Calculated properties

r²SCAN+rVV10 with HSE06 band edges predicts that hexagonal MoTe2 (0001) on a K2S3 (110) substrate has a valence band offset ΔEv (positive if lower in K2S3) of -0.233 eV and a conduction band offset ΔEc (positive if lower in K2S3) of -1.39 eV. r²SCAN+rVV10 predicts that Hg2GeSe4 (001) grown on Y3Al5O12 (100) has an ideal work of separation of 0.705 J/m2, a shortest interatomic distance across the interface of 1.80 angstrom and an interfacial dipole shift of 0.527 eV. r²SCAN+rVV10 predicts that Tb (0001) grown on LaSe (100) has an ideal work of separation of 1.36 J/m2, a shortest interatomic distance across the interface of 3.01 angstrom and a work function difference (Tb minus LaSe) of 1.11 eV. r²SCAN+rVV10 predicts that AlInAs2 (001) [zincblende (100)] grown on cubic ZnS (100) has an ideal work of separation of 0.608 J/m2, a shortest interatomic distance across the interface of 2.43 angstrom and an interfacial dipole shift of -0.275 eV.